Simulation summary

## N_O in low-density a-InGaZnO4 (4.75 g/cm³), threefold O site in the pristine host, with Ga at 1.81 Å and In at 2.05 and 2.21 Å
r2SCAN meta-GGA results
remark: a learned potential made the glass; not checked against measurements, and a related check on crystals missed; a single hole may be bound too weakly; one site in one model; may include the glass's own relaxation
correlation energy U including structural relaxation: 0.75 eV

## Si dangling bond with three Si back-bonds in the near-interface region of Si(001) covered by HfSiO4, 0.7 Å deep in Si, interface 1, top HfSiO4/Si(001) interface
TASK results
remark: one site in one model; the same calculation in HSE06 failed its lab check
effective Hubbard correlation energy U of the defect at charge 0: 0.93 eV

## O_i point defect near the interface of a-HfO2 on a-In3GaZn2O8, 5.9 Å from interface 1 in a-HfO2, coordinated by 2 Hf and 1 O in the +2 charge state and by 3 Hf in the -2 charge state
r2SCAN meta-GGA results
remark: one site in one model; the same calculation in HSE06 missed its lab check
effective Hubbard correlation energy U of the defect at charge 0: 2.89 eV

## O interstitial in amorphous In-Zn-O (In:Zn = 1:1), site forming a peroxide in charge state 0, one O bonded to Zn (1.96 Å) and In (2.13 Å), the other to Zn (1.92 Å) and In (2.35 Å)
DD-PBE0 results
remark: a learned potential made the glass; not checked against measurements, and a related check on crystals missed; a single hole may be bound too weakly; one site in one model; a lower form of another sort isn't counted
correlation energy U including structural relaxation: -0.63 eV

## V_O near the Al2O3/4H-SiC(0001) interface, interface 2 between 4H-SiC (C face, (000-1)) and amorphous Al2O3, 4.3 Å into the Al2O3, 3 Al nearest neighbours
HISS results
remark: one site in one model; not converged with the cell's size; a lower structure may be missing; the same calculation in HSE06 missed its lab check
effective Hubbard correlation energy U of the defect at charge +1: -0.07 eV

## molecule of O2 occupying an interstice of the amorphous In2O3 network, void-adjacent site whose q = 0 configuration is triplet O2 with neither O metal-bound
HSE06 hybrid DFT results
remark: a learned potential made the glass; not checked against measurements, and a related check on crystals missed; one site in one model; includes a lasting rearrangement of the glass
correlation energy U including structural relaxation: -0.51 eV

## vacant O site near the boundary between non-crystalline SiO2 and non-crystalline InGaZnO4, 2-coordinated site (all Si) in amorphous SiO2, 3.0 Å away from interface 2
TASK results
remark: one site in one model; not converged with the cell's size; the same calculation in HSE06 missed its lab check
effective Hubbard correlation energy U of the defect at charge +1: -3.12 eV

## nitrogen vacancy near the interface of silicon (001) with Si3N4, 3-coordinated site (all Si) in amorphous Si3N4, 2.4 Å away from interface 1
HISS results
remark: one site in one model; includes a wider rearrangement of the stack; not converged with the cell's size; the same calculation in HSE06 missed its lab check
effective Hubbard correlation energy U of the defect at charge 0: -1.29 eV

## interstitial H near the interface of Si4O5N2 on Si(001), 4.3 Å into the amorphous Si4O5N2 from interface 1, bonded to 1 N at charge +1, bonded to 1 Si at charge -1
r2SCAN meta-GGA results
remark: one site in one model; the same calculation in HSE06 missed its lab check
effective Hubbard correlation energy U of the defect at charge 0: -1.95 eV

## near-interface hydrogen interstitial in SiO2/4H-SiC(1-100), d = 5.6 Å from interface 2 into a-SiO2, bonding: 1 O (q = +1), 1 Si (q = -1)
HISS results
remark: one site in one model; the H stays a proton, with its electrons on the stack's own atoms; the same calculation in HSE06 missed its lab check
effective Hubbard correlation energy U of the defect at charge 0: -1.25 eV

## oxygen vacancy near the SiO2/GaN(1-100) interface, 2-coordinated site (all Si) in amorphous SiO2, 5.4 Å away from interface 2
TASK results
remark: one site in one model; the same calculation in HSE06 missed its lab check
effective Hubbard correlation energy U of the defect at charge +1: -0.86 eV

## vacant O site near the boundary between non-crystalline Al2O3 and non-crystalline InGaZn4O7, 4-coordinated site (all Al) in amorphous Al2O3, 3.9 Å away from interface 2
HSE06 hybrid DFT results
remark: one site in one model; a nearby site is lower; a lower state of another sort isn't counted; a lower structure may be missing; this method missed its lab check
effective Hubbard correlation energy U of the defect at charge +1: -0.65 eV